First-principles data

NbTaN2 [P-6m2], (11-20) face, 8.8 Å thin film; r2SCAN meta-GGA; average nearest-neighbor distance 2.149 Å; film thickness measured between the outermost atomic centers 7.216 Å; shortest nearest-neighbor distance 2.036 Å
InRhU [P-62m], (10-10) face, 18.5 Å thin film; DFT (PBEsol); average nearest-neighbor distance 2.754 Å; film thickness measured between the outermost atomic centers 16.88 Å; shortest nearest-neighbor distance 2.659 Å
Pb6S5 [C2/m], (110) surface, 11.8 Å film; DFT (PBEsol); average nearest-neighbor distance 2.729 Å; film thickness measured between the outermost atomic centers 10.46 Å; shortest nearest-neighbor distance 2.640 Å
OsCs2Cl5Br [I4mm], (100) face, 14.6 Å thin film; r2SCAN meta-GGA; average nearest-neighbor distance 2.639 Å; film thickness measured between the outermost atomic centers 14.30 Å; shortest nearest-neighbor distance 2.321 Å
RuMnNbTi [P4mm], (110) face, 19.3 Å thin film; r2SCAN meta-GGA; average nearest-neighbor distance 2.576 Å; film thickness measured between the outermost atomic centers 17.42 Å; shortest nearest-neighbor distance 2.387 Å
LaFAt2 [R3m], 2D form, 4-layer-thick film; HSE06+D3; average nearest-neighbor distance 2.948 Å; out-of-plane distance between the outermost atoms 29.55 Å; average interlayer spacing 8.300 Å
La3CrAl3Ge2 [P-62m], (10-10) surface, 12.4 Å film; r2SCAN meta-GGA; average nearest-neighbor distance 2.831 Å; film thickness measured between the outermost atomic centers 11.43 Å; shortest nearest-neighbor distance 2.681 Å
BiTiSe2 [P-6m2], (11-20) face, 7.0 Å thin film; r2SCAN meta-GGA; average nearest-neighbor distance 2.599 Å; film thickness measured between the outermost atomic centers 5.460 Å; shortest nearest-neighbor distance 2.430 Å
Au2BrI [P42cm], 2D form, 4-layer-thick film; r2SCAN+D3(BJ); average nearest-neighbor distance 2.522 Å; out-of-plane distance between the outermost atoms 24.15 Å; average interlayer spacing 6.669 Å
MoWSSe3 [Pm], 2D form, 2-layer-thick film; r2SCAN+D3(BJ); average nearest-neighbor distance 2.466 Å; out-of-plane distance between the outermost atoms 9.851 Å; average interlayer spacing 6.481 Å
Pd2Zn5, (100) film, about 13 Å thick, with Hg for the outermost Zn; DFT (PBEsol); average nearest-neighbor distance 2.579 Å; out-of-plane distance between the outermost atoms 13.13 Å; distance from a substituted site to the nearest host atom in the film 2.653 Å
FeTaB [P-62m], (10-10) face, 15.3 Å thin film; DFT (PBEsol); average nearest-neighbor distance 2.226 Å; film thickness measured between the outermost atomic centers 14.27 Å; shortest nearest-neighbor distance 2.103 Å
SnMgP, (100) thin film, ≈9-Å-thick layer with the outermost Mg substituted by In, indices in the ordered crystal's lattice basis; DFT (PBEsol); average nearest-neighbor distance 2.549 Å; out-of-plane distance between the outermost atoms 7.159 Å; distance from a substituted site to the nearest host atom in the film 2.623 Å
LaTiO3 (lanthanum titanium trioxide) [C2/m], (001) face, 5.8 Å thin film; r2SCAN meta-GGA; average nearest-neighbor distance 1.939 Å; film thickness measured between the outermost atomic centers 4.031 Å; shortest nearest-neighbor distance 1.773 Å
Ni4Nb [Imma], (100) face, 7.6 Å thin film; r2SCAN meta-GGA; average nearest-neighbor distance 2.399 Å; film thickness measured between the outermost atomic centers 5.904 Å; shortest nearest-neighbor distance 2.298 Å
AgZrMg, (110) thin film, ≈12-Å-thick layer with the outermost Ag substituted by Zn, indices in the ordered crystal's lattice basis; DFT (PBEsol); average nearest-neighbor distance 2.819 Å; out-of-plane distance between the outermost atoms 9.684 Å; distance from a substituted site to the nearest host atom in the film 2.819 Å
HgBeS2 [I-42d], (110) face, 7.7 Å thin film; HSE06 hybrid DFT; average nearest-neighbor distance 2.158 Å; film thickness measured between the outermost atomic centers 6.537 Å; shortest nearest-neighbor distance 2.014 Å
CdK2GeSe4 [I-42m], (100) face, 11.9 Å thin film; HSE06 hybrid DFT; average nearest-neighbor distance 2.660 Å; film thickness measured between the outermost atomic centers 10.78 Å; shortest nearest-neighbor distance 2.373 Å
Al5S8 [F-43m], (001) face, 4.9 Å thin film; r2SCAN meta-GGA; average nearest-neighbor distance 2.297 Å; film thickness measured between the outermost atomic centers 2.811 Å; shortest nearest-neighbor distance 2.288 Å
Ca2Ag [I4/mmm], (100) surface, 9.2 Å film; r2SCAN meta-GGA; average nearest-neighbor distance 3.128 Å; film thickness measured between the outermost atomic centers 7.382 Å; shortest nearest-neighbor distance 3.089 Å
Sn2Pd4ScMg [R-3m], (11-20) face, 6.8 Å thin film; r2SCAN meta-GGA; average nearest-neighbor distance 2.723 Å; film thickness measured between the outermost atomic centers 4.832 Å; shortest nearest-neighbor distance 2.653 Å
Ag2GeTe3 [Cmc21], (110) face, 13.2 Å thin film; HSE06 hybrid DFT; average nearest-neighbor distance 2.617 Å; film thickness measured between the outermost atomic centers 11.83 Å; shortest nearest-neighbor distance 2.484 Å
GaZr2C [R3m], (11-20) face, 6.6 Å thin film; r2SCAN meta-GGA; average nearest-neighbor distance 2.268 Å; film thickness measured between the outermost atomic centers 4.925 Å; shortest nearest-neighbor distance 2.139 Å
SrCuAs [P63/mmc], (11-20) surface, 4.2 Å film; r2SCAN meta-GGA; average nearest-neighbor distance 2.528 Å; film thickness measured between the outermost atomic centers 2.074 Å; shortest nearest-neighbor distance 2.303 Å